| crystal | symmetry | system | functional | remark | result | experimental value |
|---|---|---|---|---|---|---|
| BiLu$_2$O$_2$ | I4/mmm | - | HSE06 | - | density of states within about 0.2 eV of the Fermi level 0.092 states/eV per atom | - |
| NbTaC$_2$ | P$\bar{3}$m1 | - | r2SCAN | doubtful | density of states within about 0.2 eV of the Fermi level 0.488 states/eV per atom | - |
| UAs | Fm-3m | - | r2SCAN | - | density of states within about 0.2 eV of the Fermi level 1.584 states/eV per atom; mean Fermi velocity 1.390 10⁵ m/s; spin polarisation near the Fermi level 82.74 %; largest spin moment on one atom 2.596 μB; energy relative to the Pm-3m structure -186.8 meV/atom | ordered moment 1.89 μB (for U) |
| B2 TiNi | Pm$\bar{3}$m | at 4 gigapascals | r2SCAN-L | - | density of states within about 0.2 eV of the Fermi level 1.351 states/eV per atom; mean Fermi velocity 3.430 10⁵ m/s | - |
| AlPtSr$_2$ | R3m | - | vdW-DF-cx | - | density of states within about 0.2 eV of the Fermi level 0.735 states/eV per atom; mean Fermi velocity 4.450 10⁵ m/s | - |
| AuMn$_4$C$_2$As | P$\bar{6}$m2 | - | r2SCAN+rVV10 | doubtful | density of states within about 0.2 eV of the Fermi level 0.360 states/eV per atom | - |
| BiFeCu | P4/nmm | ε = +1.6% along [001], all other strain components zero | PBEsol+SOC | - | density of states within about 0.2 eV of the Fermi level 0.452 states/eV per atom; largest spin moment on one atom 2.508 μB; largest orbital moment on one atom, in size 0.118 μB | - |
| Y$_4$Si$_5$Ge | C2/m | ε_[001] = +0.5%, uniaxial | r2SCAN | - | density of states within about 0.2 eV of the Fermi level 0.256 states/eV per atom; energy relative to the unstrained cell 0.238 meV/atom; uniaxial stress, positive in tension 0.554 GPa | - |
| InHfTi | P4/nmm | at the lattice parameters of ScHfIn | r2SCAN | - | density of states within about 0.2 eV of the Fermi level 1.033 states/eV per atom | - |
| MoNiMn$_2$O$_6$ | R3 | at 6 gigapascals | PBEsol | doubtful | density of states within about 0.2 eV of the Fermi level 0.524 states/eV per atom; spin polarisation near the Fermi level 43.64 %; largest spin moment on one atom 2.980 μB | - |
| Mn4FeNi3 | Pmmm | - | BEEF-vdW | - | density of states within about 0.2 eV of the Fermi level 0.802 states/eV per atom; spin polarisation near the Fermi level 7.66 %; largest spin moment on one atom 3.469 μB | - |
| FeSbP | Pmn2$_1$ | - | r2SCAN | - | density of states within about 0.2 eV of the Fermi level 0.194 states/eV per atom; shear modulus (Hill average) 109.4 GPa; Young's modulus (Hill average) 260.8 GPa; Poisson's ratio (Hill average) 0.192; longitudinal speed of sound in a polycrystal 6.330 km/s; transverse speed of sound in a polycrystal 3.908 km/s | - |
| InAuNi$_4$ | C2/m | at 7.5 gigapascals | SCAN | - | density of states within about 0.2 eV of the Fermi level 1.132 states/eV per atom | - |
| SnAg$_4$Sc$_5$ | P4/mmm | - | PBEsol | - | density of states within about 0.2 eV of the Fermi level 0.911 states/eV per atom | - |
| Cr$_2$Ti$_2$C$_3$N | R$\bar{3}$m | - | WC | - | density of states within about 0.2 eV of the Fermi level 0.461 states/eV per atom | - |
| Pd$_6$Fe$_2$V | Fmmm | ε_[001] = -2%, uniaxial | r2SCAN | doubtful | density of states within about 0.2 eV of the Fermi level 0.667 states/eV per atom; spin polarisation near the Fermi level -51.65 %; largest spin moment on one atom 3.357 μB; energy relative to the unstrained cell 2.086 meV/atom; uniaxial stress, positive in tension -2.076 GPa | - |
| In$_3$AgHf$_4$ | I4/mmm | - | PBEsol | - | density of states within about 0.2 eV of the Fermi level 0.752 states/eV per atom | - |
| GaCo$_3$ | Pm$\bar{3}$m | biaxially strained by +2% in the (001) plane, cell otherwise fixed | WC | - | density of states within about 0.2 eV of the Fermi level 1.652 states/eV per atom; mean Fermi velocity 1.422 10⁵ m/s; spin polarisation near the Fermi level -86.70 %; largest spin moment on one atom 1.407 μB; magnetocrystalline anisotropy (positive for an easy axis) 0.000 meV/atom; magnetocrystalline anisotropy per volume (positive for an easy axis) -0.006 MJ/m³ | - |
| MnP-type zirconium monotelluride | - | at 2 gigapascals | HSE12s | - | density of states within about 0.2 eV of the Fermi level 0.313 states/eV per atom | - |
| GaCo$_2$Fe | P4/mmm | - | LDA | - | density of states within about 0.2 eV of the Fermi level 0.551 states/eV per atom; mean Fermi velocity 3.303 10⁵ m/s; spin polarisation near the Fermi level 1.69 %; shear modulus (Hill average) 82.25 GPa; Young's modulus (Hill average) 220.3 GPa; elastic constant C11 374.3 GPa | - |
| ReCl$_6$ (rhenium hexachloride) | P$\bar{3}$1m | +2% (0001) biaxial strain | r2SCAN+rVV10 | - | density of states within about 0.2 eV of the Fermi level 0.509 states/eV per atom; spin polarisation near the Fermi level 99.86 %; largest spin moment on one atom 0.930 μB; energy relative to the unstrained cell 1.778 meV/atom; mean in-plane stress, positive in tension 0.770 GPa | - |
| Cu$_2$CdBaP$_2$ | P$\bar{3}$m1 | at the lattice parameters of BaMgCu$_2$P$_2$ | HSE03 | - | density of states within about 0.2 eV of the Fermi level 0.046 states/eV per atom | - |
| CaSrN$_4$ | C2 | at 4 gigapascals | r2SCAN+rVV10 | - | density of states within about 0.2 eV of the Fermi level 0.408 states/eV per atom | - |
| AgNb$_2$O$_6$ | P$\bar{1}$ | - | LDA+U | doubtful: a missing or small moment may come from starting with too little spin, or none | density of states within about 0.2 eV of the Fermi level 0.287 states/eV per atom | - |
| CdAl$_2$Co$_4$Mn | Pmmm | - | PBEsol | - | density of states within about 0.2 eV of the Fermi level 0.638 states/eV per atom; spin polarisation near the Fermi level 24.84 %; shear modulus (Hill average) 90.59 GPa; Young's modulus (Hill average) 233.7 GPa; largest spin moment on one atom 2.609 μB; Poisson's ratio (Hill average) 0.290 | - |
| Ti7GaN2 | Fm-3m | - | r2SCAN | - | density of states within about 0.2 eV of the Fermi level 0.999 states/eV per atom; shear modulus (Hill average) 72.14 GPa; Young's modulus (Hill average) 190.0 GPa; elastic constant C11 274.5 GPa; elastic constant C12 121.8 GPa; elastic constant C44 69.46 GPa | - |
| Hf$_3$SiO | Cmcm | at 6 gigapascals | AM05 | - | density of states within about 0.2 eV of the Fermi level 0.299 states/eV per atom | - |
| GaPtMo | Cmmm | ε_[100] = -1%, uniaxial | LDA | - | density of states within about 0.2 eV of the Fermi level 0.565 states/eV per atom | - |
| AlCu$_3$ | P6$_3$/mmc | -0.75% (10$\bar{1}$0) biaxial strain | r2SCAN | - | density of states within about 0.2 eV of the Fermi level 0.298 states/eV per atom; energy relative to the unstrained cell 0.969 meV/atom; mean in-plane stress, positive in tension -1.670 GPa | - |
| Pd2ZrPb3 | Fmm2 | - | optPBE-vdW | - | density of states within about 0.2 eV of the Fermi level 0.653 states/eV per atom | - |
| Ni$_4$MnV$_5$ | P4/mmm | - | r2SCAN | doubtful | density of states within about 0.2 eV of the Fermi level 0.890 states/eV per atom; spin polarisation near the Fermi level 6.94 %; largest spin moment on one atom 3.199 μB | - |
| Nb$_9$Ta | P4/mmm | biaxially strained by +2% in the (001) plane, cell otherwise fixed | r2SCAN | doubtful: the k-mesh, or the interpolation on it, may be too coarse | density of states within about 0.2 eV of the Fermi level 1.588 states/eV per atom | - |